First-principles data

Formula	Space group	System	Theory	Result	expt.
CeNa<sub>2</sub>O<sub>3</sub>	C2/m	-	r²SCAN+rVV10	magnetization M 0.0 μ_B/atom	-
tetragonal scheelite BiO<sub>4</sub>V	I4<sub>1</sub>/a	-	r²SCAN+rVV10	mass density 7.13 g/cm^3; energy relative to the most stable decomposition products -74 meV atom⁻¹; cohesive energy 5.32 eV per atom	BiO4V (pucherite, Pbcn): density 6.69 g/cm³
F<sub>5</sub>H<sub>4</sub>Na<sub>9</sub>	P2/m	-	HSE06+D3	average volume per atom 12 Å³ per atom	-
Sn(NH3)2Br2	C2/m	-	r²SCAN+rVV10	formation enthalpy -0.5 eV per atom	-
wurtzite HgS	-	-	HSE06	magnetization M 0.0 μ_B/atom	-
K<sub>2</sub>O<sub>5</sub>Ti<sub>2</sub>	C2/m	-	r2SCAN	ε<sub>inf</sub> 3.34; lowest zone-center optical phonon frequency -4 cm-1; ω<sub>max</sub>(Γ) with LO–TO splitting 937 cm-1	-
RbTlO2	R-3m	carriers: electrons	PBEsol, with HSE06's band energies	mobility of electrons along the most favourable axis, calculated with full matrix elements 210 cm² V⁻¹ s⁻¹; μ<sub>e</sub> ⊥ c (tetragonal, trigonal or hexagonal) 210 cm² V⁻¹ s⁻¹; c-axis electron mobility 130 cm² V⁻¹ s⁻¹; n-type weighted mobility μ<sub>n</sub>(m<sub>d</sub>*/m<sub>0</sub>)^(3/2) 31 cm² V⁻¹ s⁻¹; τ<sub>m</sub> (electrons) 33 fs; abs(S) at n<sub>e</sub> = 10¹⁸ cm⁻³ (same model) 290 μV K⁻¹	-
In<sub>2</sub>ScSn<sub>4</sub>Th	P4/mmm	-	r²SCAN+rVV10	magnetization M 0.0 μ_B/atom	-
NaO<sub>6</sub>SrWY	F-43m	-	r2SCAN	magnetization M 0.0 μ_B/atom	-
Cl<sub>4</sub>K<sub>2</sub>Pt	P4/mmm	-	r2SCAN	magnetization M 0.0 μ_B/atom	-
CuITeZn	R3m	-	PBE	mass density 5.48 g/cm^3; energy relative to the most stable decomposition products 63 meV atom⁻¹; cohesive energy 2.39 eV per atom	-
NbS3-I	P-1	-	r²SCAN+rVV10	average volume per atom 19 Å³ per atom	-